[r²SCAN] rhombohedral Pt4Bi3Sb5 (space group R3): net magnetization = 0.00 μ_B/atom
[HSE06+D3] monoclinic RbW2O4F5 (space group C2/m): net magnetization = 0.00 μ_B/atom